{"compound": "the reaction H2* → 2 H* on Mo(110) precovered with 3.6 PF3 per nm²", "system": "1.12 nm² cell", "method": "RPBE//rev-vdW-DF2", "remark": "not checked against measurements; it may split as it lands", "ΔEr (each adsorbed species calculated separately) [eV]": -0.59}
{"compound": "elementary step CHCHCHCH* → CHCHCCH* + H* at the Hf/N-terminated (100) surface of HfN", "method": "RPBE//rev-vdW-DF2", "remark": "not checked against measurements", "ΔEr (each adsorbed species calculated separately) [eV]": 0.38}
{"compound": "rutile SnO2(110), hydroxylated with 4.7 terminal OH/nm² and 4.7 bridging OH/nm²", "system": "reaction O-Sn(NMe2)3* + O → O-Sn(NMe2)2(NMeCH2)* + OH (hydrogen abstraction by a radical; following O-H* + Sn(NMe2)4 → O-Sn(NMe2)3* + HNMe2; the grafted Sn is bonded to one O and one OH of the surface), periodic surface cell, 1.29 nm²", "method": "r2SCAN+rVV10", "remark": "not checked against measurements; sensitive to the slab's thickness; the starting surface has a lower form", "energy change on going from the separated reactants to the separated products [eV]": -2.30}
{"compound": "the reaction SiI3* → SiI2* + I* on Si-terminated Mo5Si3(110)", "method": "r2SCAN+rVV10//rev-vdW-DF2", "remark": "not checked against measurements", "ΔEr (each adsorbed species calculated separately) [eV]": -1.15}
{"compound": "CH3CH2CCHCCHCH* fragmentation step giving CHCHCCHC* + C2H5* on a CoSi2(110) slab with an Co/Si mixed termination", "method": "r2SCAN+rVV10//rev-vdW-DF2", "remark": "not checked against measurements", "ΔEr (each adsorbed species calculated separately) [eV]": 0.61}
{"compound": "H2* → 2H* step on Ru(0001) precovered with N,N'-dimethylacetamidinate (Me-amd) at 1.9 per nm²", "system": "1.59 nm² cell, Me-amd: N,N'-dimethylacetamidinate", "method": "rev-vdW-DF2", "remark": "not checked against measurements", "ΔEr (each adsorbed species calculated separately) [eV]": -0.58}
{"compound": "splitting of chemisorbed CH3CH(CH3)NC(CH3)NC(CH3)CH3 into adsorbed CH3CH(CH2)NC(CH3)NC(CH3)CH3 and a hydrogen adatom on Al-terminated NiAl(100)", "method": "optB88-vdW//rev-vdW-DF2", "remark": "not checked against measurements", "ΔEr (each adsorbed species calculated separately) [eV]": -0.63}
{"compound": "otherwise adsorbate-free Si(001)-(2×1)", "system": "reaction CH3* → CH2* + H* (decomposition of an adsorbed fragment; the group's H moves to a surface Si atom that is bonded to its site, and its C atom bonds to a surface Si atom that is bonded to its site) at neighbouring atoms of two dimers in one row (Si-CH3 and Si-H), slab area 2.36 nm² per cell", "method": "HSE06-D3(BJ)//r2SCAN+rVV10", "remark": "not checked against measurements", "reaction energy (to the product, at the best site found) [eV]": 0.09}